First-principles data

According to r²SCAN+rVV10, AcTe2Se (Cmcm, No. 63) (ISPIN = 1) has a formation energy from the elements of -1.5 eV per atom.

According to DFT (PBEsol), Pd2BeZn (P4/mmm, No. 123) has a formation energy from the elements of -0.6 eV per atom.

At the r²SCAN+rVV10 level, Mg2ZnTe (Fm-3m, No. 225) shows a formation energy from the elements of 0.0 eV per atom.

According to optB86b-vdW, AuSnP (Cc, No. 9) has a formation energy from the elements of -0.1 eV per atom.

At the DFT (r2SCAN) level, Li3NiUO5 (Cm, No. 8) shows a formation energy from the elements of -2.5 eV per atom.

According to DFT (r2SCAN), Pd2CdTe (I4/mmm, No. 139) has a formation energy from the elements of -0.2 eV per atom.

At the DFT (r2SCAN) level, CrOs2Be (Fm-3m) shows a formation energy from the elements of 0.0 eV per atom.

At the r²SCAN+rVV10 level, AuScSe2 (R-3m, No. 166) shows a formation energy from the elements of -1.2 eV per atom.

At the DFT (r2SCAN) level, SrHgCd (P6_3/mmc, No. 194) shows a formation energy from the elements of -0.5 eV per atom.

At the r²SCAN+rVV10 level, LiBeSb (P6_3mc, No. 186) shows a formation energy from the elements of -0.3 eV per atom.

At the HSE06+D3 level, Hg3AsBr3 (P-3m1, No. 164) shows a formation energy from the elements of -0.4 eV per atom.

According to DFT (r2SCAN), Li7Tl (Fm-3m, No. 225) has a formation energy from the elements of -0.1 eV per atom.

According to r²SCAN+rVV10, TlInSiSe4 (I-4) has a formation energy from the elements of -0.6 eV per atom.

At the DFT (r2SCAN) level, Li2SnGeS4 (I-42m) shows a formation energy from the elements of -0.9 eV per atom.

At the DFT (r2SCAN) level, PbZrS3 (Pnma) shows a formation energy from the elements of -1.4 eV per atom.

At the DFT (r2SCAN) level, BaSm2PdO5 (P4/mbm, No. 127) shows a formation energy from the elements of -2.9 eV per atom.

According to DFT (r2SCAN), LiAlS2 (P-4m2) has a formation energy from the elements of -1.4 eV per atom.

At the r²SCAN+rVV10 level, RbNaO (P4/nmm) shows a formation energy from the elements of -1.3 eV per atom.

According to DFT (r2SCAN), Ca3ZnN4 (P4/mmm, No. 123) has a formation energy from the elements of -0.7 eV per atom.

According to DFT (r2SCAN), LiCuAl2 (P4/mmm) has a formation energy from the elements of -0.1 eV per atom.

At the r²SCAN+rVV10 level, Mn3As2 (P2_1/m, No. 11) shows a formation energy from the elements of -0.4 eV per atom.

At the DFT (r2SCAN) level, In2Sn17 (C2) shows a formation energy from the elements of 0.1 eV per atom.

At the DFT (r2SCAN) level, MnP-type zirconium monotelluride shows a formation energy from the elements of -1.0 eV per atom.

According to DFT (r2SCAN), SrTb2MgO5 (Immm) has a formation energy from the elements of -3.4 eV per atom.

According to r²SCAN+rVV10, hexagonal barium titanium selenide has a formation energy from the elements of -1.8 eV per atom.

According to DFT (PBE), Zr3Ru (P4/mmm) has a formation energy from the elements of -0.3 eV per atom.

At the DFT (PBEsol) level, Li6BaZn2 (P-3m1, No. 164) shows a formation energy from the elements of 0.0 eV per atom.

According to DFT (r2SCAN), lithium hexafluorogermanate (P321, No. 150) has a formation energy from the elements of -3.0 eV per atom.

According to DFT (r2SCAN), PaB12 (Fm-3m, No. 225) has a formation energy from the elements of -0.3 eV per atom.

At the DFT (r2SCAN) level, Sr2BiNbO6 (R3, No. 146) shows a formation energy from the elements of -2.7 eV per atom.

According to DFT (r2SCAN), Sr7W4O19 (C2/c) has a formation energy from the elements of -3.0 eV per atom.

According to r²SCANh, BaSb2Te2S2 (Pnma) has a formation energy from the elements of -0.8 eV per atom.